Computed values

| formula | symmetry | system | theory | remark | result |
|---|---|---|---|---|---|
| Lu8Te | P-62m | - | DFT-r2SCAN | - | calculated bandgap energy 0.00 eV |
| orthorhombic In3Ga2P5 | Imm2 | - | DFT (LDA) | - | E_f -0.28 eV/atom |
| 3R-WS2 | - | 2D sheet, 1 layer | rSCAN | - | electron affinity 3.91 eV |
| cubic LiCrRu2(110) surface | Fm-3m | 8.2 Å film | DFT-PBE | doubtful | work function φ 3.74 eV |
| Al3In5P2As2Sb4 | Cm | - | PET-OMat-S+D3(BJ) (machine-learned potential) | - | E_f -0.12 eV/atom |
| Ru2FeSn | Fm-3m | (110) surface, 8.7 Å film | MACE-MPA-0 (machine-learned potential) | - | surface energy σ 1.64 J m-2 |
| monoclinic MoPtS3Se | Pm | 2D sheet, 2 layers | rVV10 | doubtful | E_vac − E_VBM 5.72 eV |
| rhombohedral Hg2SeTe(11-20) surface | R3m | 9.1 Å film | r2SCAN+rVV10 | - | electron affinity 4.45 eV |